[r²SCAN+rVV10] a-Al₂O₃ with a surface OH coverage of 7.2 per nm², reaction C3H4F3S* + H* → CF3C2H4SH at a full inhibitor layer of CF3C2H4SH (bound by CF3C2H4SH + OH* → C3H4SF3* + H2O; 2.7 per nm²), 1.11 nm² cell (remark: this method missed its lab check on layers' densities and losses; one patch of a glass that a learned potential made; the slab has a lower form): Ea = 0.24 eV, reaction energy ΔE, products in the adsorbed state = 0.21 eV, ΔE_rxn to the separated products = 1.15 eV, by-product desorption energy = 0.94 eV
[PW6B95-D3(BJ)//ωB97X-D3(BJ)] the gas-phase reaction Hf(CH3)2Cp2 + HOSiH2OSiH2OH → Hf(OSiH2OSiH2OH)(CH3)2Cp + CpH, second reactant: a molecular model of a pair of neighbouring silanols; surface modeled: silica (remark: not checked against measurements; the new group bends back onto the metal, which a surface may not allow): ΔH of reaction at 298 K = -11.6 kJ mol⁻¹
[CCSD(T)//ωB97X-D3(BJ)] gas-phase ion-pair formation e⁻ + WO2(OMe) → WO2⁻ + OCH3⁺ (rearranged) + e⁻ (remark: not checked against measurements; spin-contaminated): 0 K thermochemical threshold energy = 9.92 eV
[transition-state theory on HSE06-D3(BJ)//r²SCAN+rVV10] a-TiO₂ with a surface OH coverage of 4.1 per nm², reaction Ru(tmm)(CO)3 → Ru(tmm)(CO)2* + CO (Ru(tmm)(CO)3 = tricarbonyl(trimethylenemethane)ruthenium) at a full inhibitor layer of bis(dimethylamino)dimethylsilane (bound by SiMe2(NMe2)2 + H* → SiC4H12N* + C2H7N; 2.0 per nm²), less one molecule per cell,, 1.46 nm² cell, gas at 10 Pa (remark: not checked against measurements; one patch of a glass that a learned potential made; with estimated vibrations): base-10 logarithm of the unimolecular rate constant from the adsorbed state in s⁻¹ at 250 °C = -3.9
[PBEsol ΔSCF on r²SCAN+rVV10 geometries] clean Mo(110), C atom (in C8H13Pt; bonded to H and 2 C, and to 3 Mo of the surface; one of 2 alike) of the adsorbed product of the step Pt(MeCp)Me3 → Pt(MeCp)Me2* + Me*, coverage 0.89 per nm² (remark: its lab check passed, but had no case like this; the product may have lower forms): C 1s binding energy (referenced to the Fermi level, calibrated to one measured line) = 284.51 eV
[r²SCAN on r²SCAN+rVV10 geometries] clean Rh(111), O atom (bonded to H and C, and to Rh of the surface) of intact adsorbed MeOH, coverage 1.01 per nm²: Bader atomic charge q(O) in the electronic ground state = -1.16 e, O Bader charge (core-hole state, incl. hole charge) = -1.07 e, increase in the adsorbate's Bader electron population with the core hole (an overestimate of the charge transfer) = 0.44
[r²SCAN+rVV10//rev-vdW-DF2] the reaction cyclo[CH(O)CH2CHCHCHCH2CH2CH]* + O* → cyclo[CH(O)CH2CHCHCHCHCH2CH]* + OH* on Cu(111) (remark: the same calculation in rev-vdW-DF2 missed its lab check): reaction barrier referenced to the separately adsorbed reactants = 0.63 eV
[B2GP-PLYP-D3(BJ)//ωB97X-D3(BJ)] the gas-phase ion-pair formation e⁻ + TiCl3(NHMe) → TiCl2(NHMe)⁺ + Cl⁻ + e⁻ (remark: not checked against measurements): 0 K thermochemical threshold energy = 8.32 eV